Calculated properties

phosphorus solute at the Σ11[1-10](332) symmetrical tilt grain boundary in face-centered cubic copper, most stable interstitial site, one solute atom per 1.20 nm² by r2SCAN meta-GGA (remark: this method missed its lab check) → segregation energy from a substitutional site in bulk Cu (negative if bound) -0.49 eV